{"formula": "CuGaS2", "sg": "F-43m", "experiment": "CuGaS2 (I-42d): Debye temperature = 356 K (single crystal)", "xc": "SevenNet-0 (machine-learned potential)", "transverse speed of sound in a polycrystal [km/s]": 2.200, "elastic Debye temperature [K]": 273.8}
{"formula": "dry ice (CO2)", "case": "at 2 GPa", "xc": "HSEsol", "mean electron mass [electron masses]": 0.71}
{"formula": "Ga2Al3NP4", "sg": "R3m", "xc": "DFT-r2SCAN", "hole mass (harmonic mean over directions) [m_e]": 0.317}
{"formula": "NbWIrCu", "sg": "Pmm2", "xc": "DFT-r2SCAN", "density of states within about 0.2 eV of the Fermi level [states/eV per atom]": 0.588, "mean Fermi velocity [10⁵ m/s]": 4.454}
{"formula": "TiVGe2", "sg": "Pmm2", "case": "-1.5% biaxial strain in the (100) plane", "xc": "PET-OMAD-S (machine-learned potential)", "volume [Å³ per atom]": 14.7}
{"formula": "TaN", "sg": "P6_3/mmc", "experiment": "TaN (phase not stated): formation enthalpy = -58.2 kcal/mol (298 K)", "xc": "RPA@r²SCAN", "energy of formation [eV per atom]": -0.93}
{"formula": "TiZrO4", "sg": "C2/m", "xc": "DFT-PBEsol", "remark": "doubtful", "mean electron mass [electron masses]": 3.57}
{"formula": "Ge4H11NO2Te", "sg": "Pmn2_1", "xc": "rVV10", "energy of formation [eV per atom]": 0.00}
{"formula": "CoCu4Al7", "sg": "Cmm2", "xc": "DFT-r2SCAN", "lattice constant a [Å]": 4.644, "lattice constant b [Å]": 8.347, "lattice constant c [Å]": 8.520, "density [g/cm³]": 5.048, "mean distance to the nearest neighbour [Å]": 2.404}
{"formula": "PtCoSn", "sg": "C2/m", "case": "on the lattice of PtCoGa", "xc": "DFT-r2SCAN", "density of states within about 0.2 eV of the Fermi level [states/eV per atom]": 0.370, "spin polarisation near the Fermi level [%]": 16.73, "largest spin moment on one atom [μB]": 1.464}
{"formula": "Co3Mn2Pd2Ni", "sg": "P-4m2", "xc": "v2-sregTM", "density of states within about 0.2 eV of the Fermi level [states/eV per atom]": 1.041, "spin polarisation near the Fermi level [%]": -52.63, "largest spin moment on one atom [μB]": 3.405}
{"formula": "Co", "sg": "Im-3m", "experiment": "saturation moment per atom = 1.41 μB (bcc)", "xc": "DFT-HSE06", "net moment [μB per atom]": 2.05}
{"formula": "NaCaP", "sg": "F-43m", "xc": "N12", "volume [Å³ per atom]": 24.6}
{"formula": "RuMoN2", "sg": "R-3m", "xc": "DFT-r2SCAN", "density [g/cm³]": 9.451, "mean distance to the nearest neighbour [Å]": 2.148, "lattice constant a [Å]": 3.183, "lattice constant c [Å]": 13.52, "mean distance from the Ru site to its 6 nearest neighbours [Å]": 2.140}
{"formula": "Co2NiIr2Al5", "sg": "P-1", "case": "P-1 order", "xc": "PBEsol+DMFT", "calculated band gap [eV]": 0.00}
{"formula": "Zr4N", "sg": "Pm-3m", "xc": "PET-OMat-S (machine-learned potential)", "volume [Å³ per atom]": 19.0}